DFT results

crystal  case  functional  remark  result
gas-phase protolysis MoCp2Cl2 + HI → MoCp2ClI + HCl  -  PW6B95-D3(BJ)//ωB97X-D3(BJ)  the same calculation in ωB97M-V missed its lab check on activation energies; spin-contaminated  enthalpy of the singlet transition state relative to the separated reactants at 298 K 68.0 kJ mol⁻¹
pristine anatase TiO$_2$(101)  surface Ti atom (bonded to 5 O, and to F of the adsorbate; 0.5 Å below the adsorbate-free surface's top heavy atom; one of 2 alike) beside reacted NF3 (split into NO (with O from the slab, with no bond to the surface) and 3 × F (on Ti)), coverage 0.86 per nm²  r²SCAN ΔSCF on r²SCAN+rVV10 geometries  its lab check passed, but had no case like this; other products may be lower; less sure for a transition metal in a compound  ΔE$_B$(Ti 2p3/2) relative to the substrate line 0.27 eV; initial-state part of BE(Ti 2p3/2) − BE(substrate Ti 2p3/2) -0.06 eV; relaxation contribution to the Ti 2p3/2 chemical shift with respect to the substrate peak 0.33 eV